Calculated properties

Task: estimate the DFT-PBEsol result for Zn2GeSi2O8 (C2/m, monoclinic).
Answer: B_0 171 GPa